Simulation summary

With r²SCAN + one-dimensional multiphonon theory with HSE06 coupling, we obtain for the Mg vacancy in rock-salt MgO (overall spin moment 1 μB when the defect charge is -1, 0 μB when it is -2) (remark: less sure for a partly filled level; from an extrapolated curve; near or past the s-wave limit, so it only shows fast capture; such values missed their lab check badly, and real capture can be far faster) a direct MPE hole capture cross section at 300 K (initial charge -2) of 9.9e-14 cm². Calculations on the Sn–In complex (Sn_Si–In_Si) in diamond cubic Si (overall spin moment 1 μB when the defect charge is 0, 0 μB when it is -1) with DD-r²SCAN + one-dimensional multiphonon theory with HSE06 coupling (remark: the pair isn't bound at some charges; from an extrapolated curve; other routes probably dominate; such values missed their lab check badly, and real capture can be far faster) yield a σn (direct multiphonon, 300 K, q = 0) of 1.8e-23 cm² and a direct MPE hole capture cross section at 300 K (initial charge -1) of 4.5e-15 cm². With r²SCAN + one-dimensional multiphonon theory with HSE06 coupling, we obtain for As on Si's site next to Cl on C's site in 4H-SiC (space group P63mc) (on the hexagonal site of C and the hexagonal site of Si, net spin 0 μB at charge +2 and 1 μB at charge +1, in a metastable form at charge +2) (remark: depends on the cell's size; other routes probably dominate; such values missed their lab check badly, and real capture can be far faster) a direct MPE hole capture cross section at 300 K (initial charge +1) of 7.1e-23 cm². Calculations on a substitutional As impurity at the In site in zinc-blende InP (overall spin moment 1 μB when the defect charge is +1, 0 μB when it is 0) with DD-r²SCAN + one-dimensional multiphonon theory with HSE06 coupling (remark: from an extrapolated curve; such values missed their lab check badly, and real capture can be far faster) yield a σn (direct multiphonon, 300 K, q = +1) of 2.1e-15 cm².